With r²SCAN+rVV10, we obtain for octafluorocyclobutane adsorbed on Mo(110), with half a layer of O in threefold hollows (2×1) (coverage 0.89 per nm², intact) a smallest interatomic distance between non-bonded adsorbate F and surface Mo atoms of 3.05 Å and a largest change in d(C–F) from the free to the adsorbed molecule of 0.014 Å. Calculations on adsorbed MoF<sub>6</sub> on a bare α-MoO<sub>3</sub> (010) surface (associative (non-dissociative) adsorption at 0.77 nm⁻²) with r²SCAN+rVV10 yield a smallest interatomic distance between non-bonded adsorbate F and surface Mo atoms of 3.38 Å and a largest change in d(Mo–F) from the free to the adsorbed molecule of 0.018 Å.